Simulation summary

With r2SCAN on r2SCAN+rVV10 geometries, we obtain for a surface Zn atom (bonded to 3 O, and to O of the adsorbate; 1.2 Å below the adsorbate-free surface's top heavy atom) beside the adsorbed product of the step O-ZnEt* + H2O → O-Zn(OH)* + C2H6 (earlier: ZnEt2 binds at O-H and loses Et as C2H6) on hydroxylated wurtzite ZnO(0001), with 5.6 bridging OH per nm² (coverage 0.92 per nm²) (remark: the slab has an unscreened polarization field; the product may have lower forms) a Bader charge of Zn (ground state) of 1.32 e and a Bader charge of Zn (with the core hole, counting its charge) of 1.90 e.